The initial uptake of (2,4-dimethylpentadienyl)(ethylcyclopentadienyl)ruthenium with no inhibitor on bare Ru(0001) versus amorphous Al2O3 with 7.2 OH per nm² (precursor at 10 Pa) was studied in transition-state theory on rev-vdW-DF2//r2SCAN+rVV10 (no better than guessing on published processes) (remark: this method missed its lab check on sticking probabilities; first steps on ideal surfaces, not a film's selectivity; one patch of a glass that a learned potential made; the slab has a lower form; this approach missed its lab check on selectivity; uptake on Ru(0001) may be too high), where its log10 of the uptake rate on Ru(0001) over that on Al2O3 (150 °C) equals 9.9, its log10 of the uptake rate on Ru(0001) over that on Al2O3 (250 °C) equals 9.2 and its log10 of the uptake rate on Ru(0001) over that on Al2O3 (350 °C) equals 8.8.